Computed values

Q: What does HSE06 ΔSCF on r2SCAN geometries give for an In atom (with a share of the trapped electrons; neighbours O at 2.09, 2.18, 2.24 and 2.26 Å; nearest metal Zn at 2.82 Å; 4.88 Å from the defect) at interstitial H (charge -1; as a hydroxyl; nearest metals Ga at 2.4 Å, Ga at 2.5 Å, Zn at 2.5 Å, Ga at 2.8 Å and In at 2.8 Å) in a-InGaZnO4 (cooling rate 3 K/ps) (remark: not checked against measurements; a learned potential made the glass; the structure isn't a minimum in HSE06; metals trap two of the electrons, and in HSE06 such forms are almost never as stable as charge +1; includes a lasting rearrangement of the glass; without the cell's charged background, about 0.2 eV higher per unit of positive charge)?
A: The In 3d chemical shift in binding energy, referenced to the average of all In sites in the defect-free film is -0.08 eV.